Computed values

DFT-r2SCAN run on Ti5In2Si2 in Cmce finished: average interband dielectric loss factor ε″ over the 800–2500 nm band = 35
DFT-HSE06 run on PbN2Cl2 in C2/m finished: computed electronic band gap = 4.0 eV
DFT-r2SCAN run on K2Tl3OsO6 in C2/m, no. 12 finished: dNN(Os–O) = 1.88 Å, dNN(Tl–O) = 2.48 Å, dNN(K–O) = 2.64 Å
r2SCAN shifted to the HSE06 gap run on Cs2Ga2As2O7 in Imm2, no. 44 finished: direct absorption edge (α = 1 μm⁻¹) = 5.13 eV, computed excess of the optical onset over the energy gap = 0.22 eV, direct absorption edge (α = 10 μm⁻¹) = 5.48 eV, absorption coefficient at 589 nm from direct transitions = 0.00 per μm, ideal solar cell efficiency η (thickness L = 0.5 μm, direct absorption) = 0.0 %